Simulation summary

We ran HSE06 hybrid DFT on Ba₂Ag₂ZrSe₄S (#8) and found that its calculated energy gap is 0.76 eV.

When Ge₄Sn₄S₂Te₅Se (#10) ((001) biaxial strain, ε = +1.5%) is calculated with r2SCAN meta-GGA, the perpendicular strain ε⊥ along the (001) normal is -1.333 %.